Calculated properties

Crystal & Space group & Theory & Remark & Total magnetic moment per atom [μB/atom] \\
\hline
Zn$_3$HfPN$_5$ & Pna2$_1$ & r²SCAN+rVV10 & - & 0.00 \\
CaCO3 & P212121 & r²SCAN & - & 0.00 \\
Ti$_2$Ni$_4$P$_3$ & P$\bar{3}$m1 & r²SCAN+rVV10 & the magnetic order is undecided & 0.17 \\
NiCO$_3$ & P6$_3$22 & HSE & - & 0.40 \\
La$_2$O$_3$ & R$\bar{3}$m & r²SCAN & - & 0.00 \\
LaFeGa$_6$ & P4/mmm & r²SCAN & - & 0.00 \\
ZrSnGe & Immm & r²SCAN & - & 0.00 \\
WOs3 & P-6m2 & r²SCAN & - & 0.00 \\
Ca$_2$OSe & Pmmn & r²SCAN & - & 0.00 \\
ScB & R$\bar{3}$m & r²SCAN & the magnetic order is undecided & 0.00 \\
Ti$_3$O$_4$ & Pmmm & r²SCAN+U & - & 0.00 \\
SiNCl & Pca21 & r²SCAN & - & 0.00 \\